Calculated properties

1. C6N6O3 (No. 4), +0.75% biaxial strain in the (001) plane: PBEsol+D3 calculated bandgap energy 2.74 eV
2. NbZr2CrN4 (No. 119), spins ferromagnetic: LDA DOS near EF (about ±0.4 eV) 0.435 states/eV per atom, spin polarisation in the vicinity of the Fermi level 18.05 %, maximum local spin moment 2.641 μB
3. WSn3S6Se2 (Pm): MGGAC DOS near EF (about ±0.4 eV) 0.178 states/eV per atom
4. Al4InPSb4 (No. 82): mBJ hole eff. mass (directional harmonic avg.) 0.282 m0